According to r2SCAN meta-GGA, a Ga atom (bonded to 4 O; 3.34 Å from the defect) at interstitial H (charge +1; as a hydroxyl; nearest metals Zn at 2.3 Å, Zn at 2.3 Å, Ga at 2.4 Å, Zn at 2.5 Å and Ga at 3.0 Å) in amorphous Ga-Zn-O with Ga:Zn = 1:1 (remark: not checked against measurements; a learned potential made the glass; without the cell's charged background, about 0.2 eV higher per unit of positive charge; with the core hole its sign may differ) has a ΔEB(Ga 1s, initial state) with respect to the pristine-film Ga average of -0.02 eV and an initial-state ΔBE(Ga 1s) vs. the same atom without the defect of 0.41 eV.

At the LC-ωPBE-D3(BJ)/SMD//B3LYP-D4 level, the aqueous oxidation of the Ge-H bond of GeH2(GeH3)-H (a cluster model of germanium) by peracetic acid with HF (3 further explicit waters, etchant at 1 mol/L, its parts already together, one-step oxidation) (remark: this method missed its lab check; B3LYP-D4 and ωB97M-V disagree, so the saddle may be misplaced; ωB97M-V's barriers for Ge and SiGe are far above those from measured etch rates) shows a maximum Gibbs energy rise from the reactants or any minimum to a later transition state at 25 °C of 147.9 kJ/mol and a per-bond log10 TST rate (rate in s⁻¹) for 1 M preassociated etchant at T = 25 °C of -13.1.

According to ωB97M-V/SMD//B3LYP-D4 with no outer waters, the [Cr(C3H4N2)2(H2O)4]3+ cation in aqueous media (octahedral, quartet, ligand bound by 2 ring N, protonated at ring N ×2; ligand, in any protonation state: pyrazole) has an ε_HOMO of -10.171 eV, a LUMO energy level (E_LUMO, potentially a diffuse state) of -0.341 eV, a Gibbs energy of solvation in a continuum solvent of -1700.6 kJ/mol and an electric dipole moment μ (centre-of-mass origin) of 15.58 D.

At the r2SCAN+rVV10//rev-vdW-DF2 level, SiH3N(CH3)2(a) → SiH2N(CH3)2(a) + H(a) on Si-terminated t-MoSi2(112) predosed to a coverage of 14.5 F atoms/nm² (1.24 nm² cell) (remark: the same calculation in rev-vdW-DF2 missed its lab check on clean surfaces' barriers; the surface itself rearranges; the layer has a lower arrangement that the search missed; the barrier may be too high, as the path starts above the reactants' lowest state; the layer rearranges into a higher form than its reference, and a lower one may exist; may include a further rebuilding of the surface) shows an activation barrier relative to the adsorbed reactant of 1.17 eV.

According to PBE0-D3(BJ)/SMD//B3LYP-D4, the OH⁻/N(CH3)4⁺ etching of the Si-H bond of the SiH2(GeH3)-H cluster (model for SiGe) in water (3 further explicit waters, etchant at 1 mol/L, its parts already together, associative path) (remark: this method missed its lab check) has a G(reactant complex) − G(separated reactants) at 25 °C of 23.4 kJ/mol, a relative Gibbs energy of TS1 (Si-O formation, 25 °C, separated reactants taken as zero) of 46.7 kJ/mol, a ΔG(INT1, adduct) at 25 °C relative to separated reactants of 22.0 kJ/mol, a ΔG‡(TS2) with respect to the separated reactants for Si–H bond scission at 25 °C of 70.2 kJ/mol, a relative free energy of the bond-cleaved second intermediate bearing a new group on its center (25 °C, sum of isolated reactants set to zero) of 44.1 kJ/mol and a relative free energy of the product complex (PC) at 25 °C, with the sum of the isolated reactants set to zero of -52.7 kJ/mol.

At the LAK on r2SCAN geometries level, an O atom (bonded to 4 In at 2.16 to 2.23 Å) (the lower in coupling of 2 such) in amorphous In2O3 (a-In2O3) (defect-free, quenched sample 7) (remark: such values missed their lab check; a learned potential made the glass) shows a ¹⁷O quadrupole coupling C_Q (eQV_zz/h) of 1.60 MHz.

According to r2SCAN+rVV10//rev-vdW-DF2, O-precovered Mo(110) (8.0 O per nm²) with adsorbed CH3OH (1.12 nm² cell) (remark: the same calculation in rev-vdW-DF2 missed its lab check on clean surfaces) has an adsorption energy E_ads (negative = bound) of -1.06 eV and a change in adsorption energy relative to the clean surface (positive = weaker binding) of -0.09 eV.

At the r2SCAN meta-GGA level, an O atom (bonded to 3 Ga; 2.62 Å from the defect) at interstitial H (charge -1; as a hydroxyl; nearest metals Ga at 2.4 Å, Ga at 2.6 Å, In at 2.6 Å, Ga at 2.7 Å and In at 3.0 Å) in amorphous In-Ga-O with In:Ga = 1:2 (remark: such values missed their lab check; a learned potential made the glass; metals trap two of the electrons, and in HSE06 such forms are almost never as stable as charge +1) shows a ¹⁷O quadrupole coupling C_Q (eQV_zz/h) of 6.42 MHz and an EFG tensor asymmetry of 0.37.

At the r2SCAN + one-dimensional multiphonon theory with HSE06 coupling level, N on O's site in monoclinic ZrO2 (P21/c) (on the O site with 3 Zr neighbours at a mean 2.09 Å, net spin 1 μB at charge +2 and 0 μB at charge +1, in a metastable form at charge +1) (remark: it has rearranged away from the named sites; one charge is never the lowest (negative U); the host also self-traps holes; such values missed their lab check badly, and real capture can be far faster) shows a direct non-radiative multiphonon capture cross-section for holes at 300 K, defect initially in charge state +1 of 9.8e-20 cm².

According to LAK with a full core hole on r2SCAN geometries, an O atom (neighbours Ga at 1.85 Å (which has 4 O), Ga at 1.91 Å (5 O), Ga at 2.05 Å (5 O); 2.34 Å from the defect) at an O vacancy (charge +2; the missing O was bonded to 1 In and 2 Ga; nearest metals Ga at 2.1 Å, Ga at 2.3 Å, Ga at 2.5 Å, In at 2.9 Å and Ga at 2.9 Å) in In-Ga-Zn oxide (amorphous, 1:4:1 metal atomic ratio) (1 eV broadening, energy scale calibrated to ZnO's measured peak) (remark: not checked against measurements; a learned potential made the glass) has a X-ray absorption cross-section σ at O K-edge peak 1 of 3 of 1.15 Mb, a maximum cross-section σ_max of O K-edge absorption peak 2 of 3 of 0.72 Mb and an O K-edge XANES peak cross-section (peak 3 of 3) of 0.71 Mb.

At the PBEsol on rescaled r2SCAN geometries level, cleavage through a sheet of Sc on Rh sites in the (111) plane of Rh (Fm-3m) (4.0 Sc per nm² or 1 per 4 primitive cells of the plane, neutral cell, cut between atomic planes 2.19 Å apart) (remark: the same calculation in r2SCAN missed its lab check; may be of another magnetic state) shows an E_seg per Sc atom (bulk → relaxed cleavage surface, negative values weaken cohesion) of -0.36 eV and a relative shift of the relaxed separation work from the pure-crystal value of -4.8 %.

According to ωB97M(2) with measured sublimation enthalpies and rev-vdW-DF2's formation energy of the solid, the reaction Ni(iPr-amd)2(g) + AlI3(g) + 1/2 H2(g) → NiAl(s) + 2 CH3CH(CH3)NC(CH3)NC(CH3)CH3(g) + 3 HI(g) (iPr-amd: N,N'-diisopropylacetamidinate) (remark: the same calculation in ωB97M-V missed its lab check) has a 298 K reaction enthalpy of 2.47 eV.

At the r2SCAN+rVV10 level, a lone Co adatom on the Ni-alloyed Cu(111) surface, with Ni in 25% of top-layer sites (remark: the added element's arrangement is assumed) shows a d_min(adatom–Ni) at the lowest-energy adsorption site of 2.22 Å, a had at the global-minimum site (zero at the clean surface's outermost atom) of 1.75 Å, a Bader charge at the lowest-energy site of 0.23 e and a magnitude of the Hirshfeld atomic spin population N↑ − N↓ of the adatom at the minimum-energy site of 2.25 Bohr magnetons.

According to DFT (PBEsol), the band of the Si-O stretch of OH bonded to Si (mixed with the motion of the slab's own bonds; the higher in wavenumber of 2 such; one mode per cell) at the reacting site after the step O-H* + SiH3(NiPr2) → O-SiH3* + HNiPr2 on α-cristobalite SiO2(101) surface with 4.9 single silanol groups per nm² (1.6 nm² cell) (remark: not checked against measurements; another conformer than in r2SCAN+rVV10; the product may have lower forms) has an IR intensity per cell from the dynamic dipole normal to the surface of 5.4 km/mol.

At the r2SCAN+rVV10 level, the reaction H(surface) + HF(g) → F(surface) + H2(g) on partially F-substituted Ge(111):H (one H per top Ge atom, 0.8 H nm⁻² exchanged for F) (1.25 nm² cell) (remark: this method missed its lab check on metals) shows a mean energy change of the reaction on going from zero to this coverage of -0.42 eV.

At the ωB97M-V/SMD//B3LYP-D4 level, the aqueous cleavage of the Si-O bond of Si(CH3)2-O in the ring Si(CH3)2O(SiH2O) (a cluster model of a low-k organosilicate) by F⁻ (3 further explicit waters, etchant at 1 mol/L, associative path) (remark: this method missed its lab check; the change with temperature is unreliable) shows a maximum Gibbs energy rise from the reactants or any minimum to a later transition state at 80 °C of 44.8 kJ/mol and a lg(k/s⁻¹) per bond from Eyring theory at 80 °C and c(etchant) = 1 mol/L of 6.2.

At the r2SCAN meta-GGA level, Hf on Al's site next to Si on Al's site in α-Al2O3 (R-3c) (charge -2, atom: Al with 3 O at 1.79 Å, 2.4 Å from the defect) shows a ground-state Bader charge of Al of 2.38 e and a change in Al Bader charge relative to the perfect crystal of -0.13 e.

At the rev-vdW-DF2 level, Ir(acac)(CO)2(a) → Ir(acac)(CO)(a) + CO(a) over Ir(211) carrying a preadsorbed B layer of 2.2 per nm² (1.82 nm² cell, acac: acetylacetonate) shows a r(Ir···C) of the scissile bond in the transition structure of 2.64 Å, a transition-state imaginary-mode wavenumber with immobile slab atoms, sign dropped of 61 cm-1, a q_Bader(ads) at the TS of -0.13 e and a zero-point energy correction to the forward activation energy of -0.02 eV.

At the HSE06 hybrid DFT level, interstitial H in amorphous Sn-Zn oxide (Sn:Zn = 1:1) (155-atom sample no. 4, Fermi level at the conduction band minimum, against ½H2) (remark: a learned potential made the glass; the activation energy is too high, to judge by measurements on In-Ga-Zn oxides) shows a ΔEf(min) + ΔEm(long-range) for charge state +1 of -0.02 eV.

According to r2SCAN meta-GGA, an O atom (bonded to 3 Ga; 2.99 Å from the defect) at an O vacancy holding one H (charge +1; as H on metal; the missing O was bonded to 3 Ga and 1 Zn; nearest metals Ga at 1.7 Å, Ga at 2.1 Å, Ga at 2.3 Å, Zn at 2.8 Å and Ga at 3.5 Å) in amorphous Ga-Zn-O with Ga:Zn = 5:1 (remark: not checked against measurements; a learned potential made the glass; without the cell's charged background, about 0.2 eV higher per unit of positive charge; with the core hole its sign may differ) has a ΔEB(O 1s, initial state) with respect to the pristine-film O average of -0.18 eV and an initial-state ΔBE(O 1s) vs. the same atom without the defect of 0.15 eV.

According to r2SCAN meta-GGA, a regular As-As bond near the interface of Al2O3 on As-terminated GaAs(001) (1.5 Å into the GaAs from interface 2, the lower As-terminated (001) face of GaAs against Al2O3, total charge 0, reaction: As-As + H2O → As-OH + H-As) (remark: one path at one site in one model; may include a change elsewhere in the stack; more than one step, with one saddle converged; not checked against measurements) has a transition-state energy, ETS, with the bare neutral site and H2O in the gas phase as the energy zero of 1.31 eV.

According to transition-state theory on HSE06-D3(BJ)//r2SCAN+rVV10, the etch step (*Si)SiCl3 + HCl(g) → *SiH + SiCl4(g) (HCl breaking the last Si-Si back bond; once the site has reacted with 2 HCl) on Si0.5Ge0.5(100)(2×1) with two Cl per dimer (one on each atom) (at the Si that starts bonded to Cl at 2.04, Cl at 2.04, Cl at 2.04 and Si at 2.38 Å, whose 2.38 Å bond breaks, 1.22 nm² cell) (remark: r2SCAN+rVV10 missed its lab check on barriers; a higher saddle may lie on the way; a lower path may exist; includes the strain of a crowded layer; one random arrangement of the alloy) has a log10 of the reaction rate per free site in s⁻¹ from the gas phase at 1 Torr and 25 °C of -27.1, a log10 of the reaction rate per free site in s⁻¹ from the gas phase at 1 Torr and 250 °C of -14.2, a log10 of the reaction rate per free site in s⁻¹ from the gas phase at 1 Torr and 600 °C of -7.2, a log10 of the rate constant in s⁻¹ for reaction from the adsorbed state at 25 °C of -20.9 and a log10 of the rate constant in s⁻¹ for reaction from the adsorbed state at 250 °C of -7.0.

According to r2SCAN meta-GGA, a Si dangling bond (backed by two C and one O) with added H near the interface of SiO2 on 3C-SiC(001) (0.8 Å into the 3C-SiC from interface 2) (remark: one site in one model; this method missed its lab check) has an equilibrium Si-H bond length, charge state 0 of 1.432 Å, a harmonic-approximation Si-H stretch wavenumber ν̃ at q = 0 of 2553 cm-1, a Si-H stretching-mode wavenumber including anharmonicity, charge state 0 of 2495 cm-1, a Si-D stretch frequency in the harmonic approximation, charge state 0 of 1837 cm-1 and an anharmonic Si-D stretching frequency, charge state 0 of 1807 cm-1.

According to a mean-field microkinetic model on RPBE//rev-vdW-DF2 (worse than guessing on published processes), the Ru(EtCp)(DMPD)–purge–HCOOH–purge sequence for thermal ALD of Ru on a Ru(10-15) substrate (doses: 10 Pa for 2 s then 100 Pa for 10 s, with 5 s purges, dmpd: 2,4-dimethylpentadienyl) (remark: this model missed its lab check; every site acts as a step edge in the model; the precursor already loosens a ligand as it lands; the model has no sink for the precursor's carbon, so any that stays limits growth; no sign that the precursor is stable) has an upper edge of the ALD window within the scanned range of 50 to 400 °C of 400 °C.

At the ωB97M-V/C-PCM//B3LYP-D4 with no outer waters and a literature proton hydration energy level, the ionization equilibrium [Ce(C6H6O7)(H2O)6]⁺ ⇌ H⁺ + [Ce(C6H5O7)(H2O)6] in aqueous media (ligand, in any protonation state: citrate) (remark: the same calculation in ωB97M-V/SMD missed its lab check) shows a pK_a at 25 °C of 3.0.

According to r2SCAN molecular dynamics, one impact of a neutral 50 eV Ar atom on hydroxylated m-HfO2 (-111) bearing 2.3 on-top OH/nm² and 2.3 bridge-bonded OH/nm² (incident along the normal, aimed at a point 0.1 Å from the highest Hf atom, on a line that passes 1.78 Å from O 0.7 Å below the top and 0.10 Å from Hf 1.7 Å below the top, slab at 0 K) (remark: not checked against measurements; the pseudopotentials make the closest collision's repulsion too high; the total energy wasn't well conserved; one trajectory, not a mean) has an Ar kinetic energy after reflection of 21.24 eV and a final-to-initial energy ratio of scattered Ar of 42.5 %.

According to DD-r2SCAN, gallium-site potassium (K_Ga) in β-Ga2O3 (on the Ga site with 6 O neighbours at a mean 2.00 Å, net spin 1 μB at charge -1 and 0 μB at charge -2) (remark: one charge is never the lowest (negative U)) has a (-/2-) defect level above the top of the valence band of 2.39 eV and a (-/2-) defect level below the bottom of the conduction band of 3.16 eV.

At the DD-PBE0 on HSE06 geometries level, gallium-site calcium (Ca_Ga) in GaN (charge 0, spin 1/2, about Cs symmetry) shows a total spin population on the Ca atoms of 0.04 electrons, a total spin population on the Ga atoms of -0.02 electrons and a total spin population on the N atoms of 0.98 electrons.

At the harmonic transition-state theory on RPBE//rev-vdW-DF2 level, the reaction TiCpCl3* → Ti(cyclo[CCHCHCHCH])Cl3* + H* on Al-terminated γ-TiAl(110) precovered with 3.7 CH3CH(CH2)CH3 per nm² (1.37 nm² cell) (remark: the surface itself rearranges; may include the slab's own magnetism; the layer rearranges into a higher form than its reference, and a lower one may exist; may include a further rebuilding of the surface; may be too fast, as any rise to the separated fragments isn't counted) shows a log10 of the reactive sticking probability at 300 °C, assuming no blocking by the layer of -41.2.

At the r2SCAN+rVV10//rev-vdW-DF2 level, the reaction Al(CH3)3* → Al(CH3)2* + CH3* on Al-terminated θ-CuAl2(001) precovered with 3.8 (Cp) per nm² (1.83 nm² cell) (remark: this method puts whole depositions too far uphill; the surface itself rearranges; an adsorbed state may be short-lived; the search may have missed a lower arrangement of the layer) shows a reaction energy E_rxn, non-interacting separate adsorbates of 1.15 eV.

According to DD-r2SCAN, the carbon-nitrogen pair (C_Si–N_i) in Si (net spin 0 μB at charge +1 and 1 μB at charge 0) (remark: the carrier changes its orbital on the way; from an extrapolated curve; such barriers missed their lab check, and real ones can be far lower) has a classical barrier for hole capture at charge state 0 (configuration-coordinate diagram) of 0.02 eV.

According to HSE06 hybrid DFT, monoclinic (P21/c) Hf0.75Zr0.25O2 with Ti on 3.12% of the cation sites (stress-free, one quasi-random Hf23Zr8TiO64 cell) (remark: not checked against measurements) has an average high-frequency dielectric constant ε∞ of 4.38.